Calculated properties

At the RPBE level, V_Ti-mediated Nb_Ti diffusion in α-titanium (path: the lowest for long-range travel within one plane) shows a migration barrier of 0.47 eV.